Calculated properties

According to DFT-PBE, Ca$_{6}$N$_{2}$SbAs (Fm$\bar{3}$m) has a calculated band gap E$_{g}$ of 0.6 eV.
At the DFT-PBEsol level, Cu$_{2}$ZrP$_{2}$ (P$\bar{3}$m1) (uniaxially strained by +1.2% along [0001]) (remark: doubtful) shows an applied uniaxial stress (σ > 0 for tension) of 2.494 GPa.
According to PBE+D3(BJ), PbVCSn (Pmm2) has an a-axis lattice constant of 3.138 angstrom, a unit-cell edge length b of 3.276 angstrom, a length of lattice vector c of 8.302 angstrom, a volumetric mass density of 7.567 g/cm³ and an average nearest-neighbour interatomic distance of 2.237 angstrom.
According to DFT-PBEsol, Mg$_{2}$AlTaO$_{6}$ (Fm$\bar{3}$m) (remark: without LO-TO splitting) has a highest-frequency Γ mode without LO–TO splitting of 964 cm⁻¹.
According to DFT (r2SCAN), ordered Ga$_{0.25}$Al$_{0.75}$N (Pm) (Pm ordering, 42% unlike pairs) has an a-axis lattice constant of 5.410 angstrom, a unit-cell edge length b of 3.125 angstrom, a length of lattice vector c of 10.08 angstrom, a volumetric mass density of 4.029 g/cm³ and an average nearest-neighbour interatomic distance of 1.893 angstrom.
At the DFT-PBE level, ZrSiC$_{2}$ (P6$_{3}$mc) (using the TiSiC$_{2}$ cell parameters) shows a calculated band gap E$_{g}$ of 0.5 eV.
According to optB86b-vdW, Ba$_{3}$Bi$_{2}$O$_{6}$ (I4/mmm) has a calculated band gap E$_{g}$ of 0.4 eV.
At the vdW-DF2 level, anatase-type SnO2 (I41/amd) (on the lattice of ZrO2) (remark: doubtful: the gap is so narrow that the bands may be inverted) shows a conduction-band effective mass of 0.12 m_e. Experiment gives unstrained SnO2 (P42/mnm) an electron mass of 0.3 m_e (density-of-states).
According to DFT (r2SCAN), a free-standing 2D crystal of PtTe$_{2}$ (platinum ditelluride) has a wavenumber of the lowest-lying optical phonon at the Brillouin zone centre (negative if imaginary) of 130.3 cm⁻¹.
At the HSE06@PBE level, InGa$_{2}$P$_{2}$As (P3m1) (at p = 6 GPa) shows a calculated minimum vertical band gap of 1.364 eV.
At the DFT-PBE level, YGaAl$_{6}$O$_{12}$ (P1) (using the YInAl$_{6}$O$_{12}$ cell parameters) shows an average nearest-neighbour interatomic distance of 1.842 angstrom and an average nearest-neighbor distance at the 6-coordinate Ga site of 2.064 angstrom.
According to DFT-PBEsol, HfTiGe2Si2 (F222) (-1% uniaxial strain along [100]) (remark: doubtful) has an E$_{strain}$ of 1.257 meV per atom.
According to GLLB-SC, cubic cesium tin bromide (Pm$\bar{3}$m) (+2.4% equibiaxial strain in (111)) has a calculated band gap E$_{g}$ of 0.7 eV.
At the DFT-PBEsol level, a free-standing 2D crystal of GaSe (gallium selenide) (remark: without LO-TO splitting) shows a highest-frequency Γ mode without LO–TO splitting of 312 cm⁻¹.
According to DFT-PBE, CoCuIn3 (P3m1) has an E$_{f}$ of 0.0 eV per atom.
At the PBE+U level, AgCuMnO3 (Pnna) shows a maximum local spin moment of 3.970 μB.